oxygen vacancy near the interface between Al2O3 and As-terminated In0.5Ga0.5As(001), 4.6 Å into the amorphous Al2O3 from interface 2, the lower As-terminated (001) face of In0.5Ga0.5As against Al2O3, at a site bonded to 3 Al | HISS (remark: one site in one model; shallow levels aren't counted) | charge state with the lowest formation energy at every Fermi level in the In0.5Ga0.5As gap 0.00 e
zinc-blende SiC, Be substituting for Si (Be_Si), 3C polytype, charge 0, spin 1, about C2v symmetry, nucleus: Si with 4 C at 1.87 to 1.90 Å, 1.87 Å from the atom with the most spin, mean of 4 alike | HSE06 (remark: the isotropic part lacks core polarization) | A_iso(²⁹Si) 12.4 MHz | A_dip(²⁹Si) (A∥ = A_iso + 2A_dip) -0.54 MHz
bulk solid GaF3 [R-3c], etch reaction GaF3(s) + Hacnac(g) → GaF2(acnac)(g) + HF(g) (acnac = 4-iminopent-2-en-2-olate) | RPBE//r²SCAN+rVV10 (remark: only r2SCAN+rVV10 has a lab check's verdict) | overall energy of reaction per atom etched 0.35 eV
theta-Al2O3, F–F defect pair (F_O–F_O), charge -1, spin 1/2, on the O site with 3 Al at a mean 1.83 Å and the O site with 3 Al at a mean 1.79 Å, about C1 symmetry, nucleus: O with 3 Al at 1.79 to 1.84 Å, 3.36 Å from the atom with the most spin | DD-PBE0 on HSE06 geometries | ¹⁷O A_iso -48.7 MHz | ¹⁷O dipolar hyperfine coupling T (A∥ = a_iso + 2T) -4.13 MHz | eQV_zz/h at the ¹⁷O nucleus 2.73 MHz | net spin within the atom's Voronoi cell 0.035 electrons
molybdenum carbide (MoC) [P-6m2, no. 187], Ga diffusing by the vacancy mechanism, substituting for C, as a complex with a vacant C site | optB86b-vdW on r²SCAN geometries (remark: the same calculation in r2SCAN missed its lab check) | Q at fixed vacancy concentration 1.93 eV
amorphous SiO2 with 4.1 OH per nm², band of the O-H stretch of hydrogen-bonded OH bonded to Si (the higher in wavenumber of 2 such; one mode per cell) at the reacting site before the step O-H* + O-MoCl4* → (O)2MoCl3* + HCl (earlier: MoCl5 binds at O-H and loses Cl as HCl), 1.5 nm² cell | r²SCAN+rVV10 (remark: one small patch, and a learned potential made the glass) | avg. bond length (stretching bonds) 0.968 Å | Cartesian force constant of the bonded pair projected onto the bond axis 47.1 eV/Å² | hydrogen-bonding distance r(H···O) 2.11 Å
AlN:Ca,Si (16.7 and 16.7 cat%, respectively), layered hexagonal structure with the layers fixed flat, pinned to the wurtzite polymorph's (0001) surface mesh, biaxial in-plane strain of -2%, cation disorder from a single Al32Ca8Si8N48 SQS | r²SCAN+rVV10 (remark: not checked against measurements) | lattice constant a 3.117 Å | lattice constant c 5.170 Å
Ni at the coincidence-lattice interface between Ir(111) and Si-terminated 3C-SiC(111), 0.77 nm² of interface per solute atom, surface cell ratio 4:3, relative rotation 30°, residual SiC strain 1.9% / 1.9% | r²SCAN (remark: not checked against measurements; an idealized interface, with no sites tried inside the SiC; the conductor would break within itself first) | E_seg^FS, solute from a bulk substitutional site in Ir to the Ir fracture surface (negative = binding) -0.25 eV
monoclinic HfO2, N–Ti defect pair (N_O–Ti_Hf), charge +2, spin 1/2, on the O site with 3 Hf at a mean 2.08 Å, about C1 symmetry, nucleus: Hf with 7 O at 2.02 to 2.25 Å, 3.04 Å from the atom with the most spin | PBEsol on HSE06 geometries | net spin within the atom's Voronoi cell 0.013 electrons
amorphous oxide of Ga and Zn in the atomic ratio 1:2, O atom (bonded to 4 Zn; 2.93 Å from the defect) at interstitial H (charge -1; as H on metal; nearest metals Zn at 1.6 Å, Zn at 1.6 Å, Ga at 3.0 Å, Zn at 3.5 Å and Zn at 3.6 Å) | HSE06 on r²SCAN geometries (remark: such values missed their lab check; a learned potential made the glass; usually not the lowest form at this charge; includes a lasting rearrangement of the glass) | ¹⁷O quadrupolar coupling constant C_Q -1.57 MHz
Zr adatom on the Si-terminated C49 ZrSi2(130) surface, unreconstructed surface, lowest-energy termination | PBEsol (remark: not checked against measurements; its lowest form is Si vacancy plus Si adatom plus Zr adatom; may depend on the cell's size; uses lower magnetic states in which it wasn't relaxed; this ideal face wouldn't be stable in equilibrium) | effective formation energy E_f,eff at T = 300 °C, referenced to the stoichiometric bulk 1.84 eV
hydrogen-terminated silicon (111) with one Si-H bond per top-layer atom, etch step (*Si)SiI3 + HF(g) → *SiH + SiI3F(g) (HF breaking the last Si-Si back bond), lateral cell size: 1.15 nm² | transition-state theory on HSE06-D3(BJ)//r²SCAN+rVV10 with a ωB97M-V cluster correction (remark: r2SCAN+rVV10 missed its lab check on barriers; a lower path may exist) | base-10 logarithm of the reaction rate in s⁻¹ per unoccupied site, starting from the gaseous reactant at 1 Torr and 25 °C -30.6 | base-10 logarithm of the reaction rate in s⁻¹ per unoccupied site, starting from the gaseous reactant at 1 Torr and 250 °C -16.3 | base-10 logarithm of the reaction rate in s⁻¹ per unoccupied site, starting from the gaseous reactant at 1 Torr and 600 °C -8.5 | log10 of the elementary-step rate constant in s⁻¹ from the adsorbed state at T = 25 °C -24.5 | log10 of the elementary-step rate constant in s⁻¹ from the adsorbed state at T = 250 °C -9.1
short-circuited TiN(111)/Pca2_1-Hf0.5Zr0.5O2(001)/TiN(111) heterostructure with each electrode terminated by its N plane, abrupt monodomain MFM stack, ordered alloy of 10 cation layers, rs-TiN strained to the ferroelectric's lattice, P with respect to cubic fluorite | r²SCAN+rVV10 (remark: not checked against measurements) | mean out-of-plane polar shift between the cation and anion sublattices in the bulk 0.29 Å
quartz-type GeO2, interstitial Be (Be_i), minimum-energy geometry along the jump path | r²SCAN (remark: not checked against measurements) | relaxation volume in charge state +2 with the Fermi level at the valence band maximum -2.2 Å3 | relaxation volume at charge +2, Fermi level at the bottom of the conduction band 11.1 Å3
amorphous SiC:H with a hydrogen content of 42 at.% (simulation cell Si40C44H60), reaction Si-CH3 + HBr → Si-Br + CH4 of one molecule with one Si-CH3 bond, at one 1.89 Å bond picked as typical, with the attacked Si bonded to 3 C and 1 Si, and the leaving C to 3 H and 1 Si at angles of 107°, 107° and 119° to the bond, in the product | r²SCAN+rVV10 (remark: the glass is a bond-switching model) | net Bader charge of the silicon atom under attack 1.85 e | QTAIM charge of the molecule's Br atom -0.68 e
β-phase Si3N4(0001) at coverages of 6.0 NH2 nm⁻² and 6.0 NH nm⁻², reaction N-Ta(NtBu)(NEt2)2* + NH3 + NH3 → N-Ta(NtBu)(NH2)(NEt2)* + HNEt2 + NH3 (co-reactant's ligand exchange; following N-H* + Ta(NtBu)(NEt2)3 → N-Ta(NtBu)(NEt2)2* + HNEt2; the grafted Ta is bonded to one NH of the surface), computational cell spanning 1.50 nm^2 | HSE06-D3(BJ)//r²SCAN+rVV10 | calculated pre-reaction bandgap of the thin slab with surface states included 4.08 eV | highest occupied level of the slab relative to the vacuum level before the reaction -4.87 eV | vacuum-aligned lowest empty level of the slab before the surface reaction -0.79 eV | calculated transition-state bandgap of the thin slab with surface states included 3.90 eV | calculated energy gap of the reacted thin slab including surface states once any gaseous product has left 4.25 eV | highest occupied orbital energy E_HOMO of the reacted slab (vacuum level at zero, any gaseous product desorbed) -5.21 eV